Computed values

PbSnS₂ [Amm2, #38] was studied in rVV10, where its min. optical phonon freq. at Γ (imag. as negative) equals -78.96 cm-1.

Within GGA-PBEsol, NiPt [R-3m] is found to have a min. optical phonon freq. at Γ (imag. as negative) of 134.8 cm-1.

Within PET-OMat-S (machine-learned potential), CrIr3 [Pm-3m] (+1.5% biaxial strain in the (110) plane, other dimensions held) is found to have a min. optical phonon freq. at Γ (imag. as negative) of 93.51 cm-1.

AuAg₂ [C2/m, #12] (-2.25% biaxial (001) strain at constant perpendicular cell length) was studied in GGA-PBEsol, where its min. optical phonon freq. at Γ (imag. as negative) equals 56.24 cm-1.

TiNbO₄ [Cmmm, #65] was studied in GGA-PBEsol, where its min. optical phonon freq. at Γ (imag. as negative) equals 122.7 cm-1.

InGa₂BSb₄ [R3m, #160] was studied in GGA-PBEsol, where its min. optical phonon freq. at Γ (imag. as negative) equals 29.63 cm-1.

Within HSE06 hybrid DFT, Zn₂SiO₄ [Imma, #74] is found to have a min. optical phonon freq. at Γ (imag. as negative) of 104.0 cm-1.

YSH [P6₃/mmc, #194] (biaxial ε∥ = -2%, (112̄0) plane) was studied in HSE06 hybrid DFT, where its min. optical phonon freq. at Γ (imag. as negative) equals 132.4 cm-1.

HfZr₂Cu [P4/mmm, #123] (biaxial ε∥ = -0.8%, (001) plane) was studied in HSE06 hybrid DFT, where its min. optical phonon freq. at Γ (imag. as negative) equals 99.11 cm-1.

Within r2SCAN meta-GGA, T′-La2CuO4 [I4/mmm] (+2% biaxial strain in the (110) plane) is found to have a min. optical phonon freq. at Γ (imag. as negative) of 111.0 cm-1.

Zr₃Se₂ [I4/mmm, #139] was studied in rVV10, where its min. optical phonon freq. at Γ (imag. as negative) equals 77.41 cm-1.

Within GGA-PBEsol, Na₂SrPbBr₆ [R3, #146] (constrained to the Na₂SrPbCl₆ lattice) is found to have a min. optical phonon freq. at Γ (imag. as negative) of 34.79 cm-1, a ⟨ε∞⟩ of 3.872, a static refractive index n(0) averaged over directions of 1.968 and a birefringence (ne − no) of -0.031.